{"formula": "the reaction Mo(NH2)(PF3)* → Mo(NH)(PF3)* + H* on Mo/N-terminated β-Mo2N(001)", "xc": "rev-vdW-DF2", "breaking N-H bond distance at the TS [Å]": 1.32, "transition-state imaginary-mode wavenumber with immobile slab atoms, sign dropped [cm-1]": 1181, "net Bader charge of the adsorbate at the transition state [e]": -0.96, "ZPE correction to the forward barrier [eV]": -0.21}